Calculated properties

compound  symmetry  method  result
orthorhombic CrGdO<sub>3</sub>  -  r2SCAN+U  electron effective mass 1.30 electron masses
triclinic C<sub>13</sub>H<sub>11</sub>NNiO<sub>6</sub>  P-1  r2SCAN+rVV10  effective density of valence states at 300 K 1.7e+21 per cm³; distance to the next valence band of its spin 0.08 eV
monoclinic AgCl<sub>6</sub>Tl<sub>2</sub>V  C2/m  r2SCAN+U+rVV10  sizes of spin moments (with spin-orbit coupling, V) 1.76 μB
triclinic Cu<sub>2</sub>S<sub>3</sub>SeSnZn  P1  r2SCAN shifted to the HSE06 gap  calculated onset above band gap 0.05 eV; onset of direct absorption at 10 per μm 2.05 eV; direct absorption at 589 nm 11 per μm; efficiency of an ideal solar cell 0.5 μm thick by direct absorption 31.7 %